DFT results

gas-phase dissociation LaCl2(SMe) → LaCl(SMe) + Cl; r2SCAN-D4//ωB97X-D3(BJ) (remark: not checked against measurements); energy required to break the bond at T = 0 K: 5.31 eV
gas-phase dissociation LaCp2 → LaCp + Cp; B2GP-PLYP-D3(BJ)//ωB97X-D3(BJ) (remark: not checked against measurements; a ground state's spin is unsure); energy required to break the bond at T = 0 K: 4.43 eV
the gas-phase dissociation SeMe(NHMe) → SeMe + NHMe; CCSD(T)//ωB97X-D3(BJ) (remark: not checked against measurements); energy required to break the bond at T = 0 K: 2.25 eV
gas-phase dissociation BMe2 → BMe + CH3; PBE0-D3(BJ)//ωB97X-D3(BJ) (remark: not checked against measurements); energy required to break the bond at T = 0 K: 3.45 eV
unimolecular decomposition of BH3(CO)(g) to BH2(CO)(g) and H(g); PBE0-D3(BJ)//ωB97X-D3(BJ) (remark: not checked against measurements); energy required to break the bond at T = 0 K: 3.17 eV
gas-phase dissociation GeMe(OMe)3 → Ge(OMe)3 + CH3; PBE0-D3(BJ)//ωB97X-D3(BJ) (remark: not checked against measurements); energy required to break the bond at T = 0 K: 3.33 eV
the gas-phase dissociation CF3CH2I → CF3CHI + H, parent molecule: 1,1,1-trifluoro-2-iodoethane; PBE0-D3(BJ)//ωB97X-D3(BJ) (remark: not checked against measurements); energy required to break the bond at T = 0 K: 4.09 eV
gas-phase dissociation SnMe3(NHtBu) → SnMe2(NHtBu) + CH3; PBE0-D3(BJ)//ωB97X-D3(BJ) (remark: not checked against measurements); energy required to break the bond at T = 0 K: 2.74 eV
gas-phase dissociation TiF4(OMe2) → TiF4 + Me2O; r2SCAN-D4//ωB97X-D3(BJ) (remark: not checked against measurements); energy required to break the bond at T = 0 K: 0.65 eV
the gas-phase dissociation CH2FCH=CH2 → CH2FCHCH + H, parent molecule: 3-fluoropropene; B2GP-PLYP-D3(BJ)//ωB97X-D3(BJ) (remark: not checked against measurements); energy required to break the bond at T = 0 K: 4.69 eV
unimolecular decomposition of MnOCl(g) to MnO(g) and Cl(g); r2SCAN-D4//ωB97X-D3(BJ) (remark: not checked against measurements); energy required to break the bond at T = 0 K: 3.53 eV
unimolecular decomposition of MoH2F3(g) to MoH2F2(g) and F(g); PBE0-D3(BJ)//ωB97X-D3(BJ) (remark: not checked against measurements; a ground state's spin is unsure); energy required to break the bond at T = 0 K: 4.28 eV
unimolecular decomposition of CCl3O(g) to COCl2(g) and Cl(g), parent molecule: trichloromethoxy radical; B2GP-PLYP-D3(BJ)//ωB97X-D3(BJ) (remark: not checked against measurements); energy required to break the bond at T = 0 K: -0.82 eV
gas-phase dissociation TiCl4(OMe2) → TiCl4 + Me2O; PBE0-D3(BJ)//ωB97X-D3(BJ) (remark: not checked against measurements); energy required to break the bond at T = 0 K: 0.37 eV
gas-phase dissociation BMe → B + CH3; PBE0-D3(BJ)//ωB97X-D3(BJ) (remark: not checked against measurements); energy required to break the bond at T = 0 K: 3.92 eV
the gas-phase dissociation SiCl(NMe2) → SiCl + NMe2; B2GP-PLYP-D3(BJ)//ωB97X-D3(BJ) (remark: not checked against measurements); energy required to break the bond at T = 0 K: 4.05 eV
the gas-phase dissociation NHMe → NMe + H, parent molecule: methylaminyl radical; r2SCAN-D4//ωB97X-D3(BJ) (remark: not checked against measurements); energy required to break the bond at T = 0 K: 3.50 eV
unimolecular decomposition of GaCl(OH)(g) to Ga(OH)(g) and Cl(g); CCSD(T)//ωB97X-D3(BJ) (remark: not checked against measurements); energy required to break the bond at T = 0 K: 2.07 eV
gas-phase dissociation allyl → C2H3 + CH2, parent molecule: allyl radical; PBE0-D3(BJ)//ωB97X-D3(BJ) (remark: not checked against measurements); energy required to break the bond at T = 0 K: 5.34 eV
the gas-phase dissociation C2H5I → CH3CHI + H, parent molecule: iodoethane; PBE0-D3(BJ)//ωB97X-D3(BJ) (remark: not checked against measurements); energy required to break the bond at T = 0 K: 4.01 eV
gas-phase dissociation n-C4H10 → CH3CHCH2CH3 + H, parent molecule: butane; B2GP-PLYP-D3(BJ)//ωB97X-D3(BJ) (remark: not checked against measurements); energy required to break the bond at T = 0 K: 4.07 eV
the gas-phase dissociation SiMeF → SiF + CH3; B2GP-PLYP-D3(BJ)//ωB97X-D3(BJ) (remark: not checked against measurements); energy required to break the bond at T = 0 K: 3.12 eV
unimolecular decomposition of GeClBr3(g) to GeBr3(g) and Cl(g); B2GP-PLYP-D3(BJ)//ωB97X-D3(BJ) (remark: not checked against measurements); energy required to break the bond at T = 0 K: 3.62 eV
unimolecular decomposition of TeHCl(g) to TeCl(g) and H(g); CCSD(T)//ωB97X-D3(BJ) (remark: not checked against measurements); energy required to break the bond at T = 0 K: 2.58 eV